First-principles data

Formula & System & Method & Remark & ¹⁷O quadrupole coupling C_Q (eQV_zz/h) [MHz] \\
\hline
amorphous InGaZnO4 & O atom (bonded to 2 Ga and 1 Zn at 1.84 to 1.98 Å) (the lower in coupling of 2 such), defect-free, quenched sample 7 & LAK on r2SCAN geometries & such values missed their lab check; a learned potential made the glass; the sign means little, as η is near 1 & -4.73 \\